Computed values

compound, space group, theory, alloy formation enthalpy from the C2/m parent compounds KCu₃S₂ and RbCu₃S₂ [meV per atom]
ordered Rb₀.₅K₀.₅Cu₃S₂, Cm, DFT (PBEsol), 1.615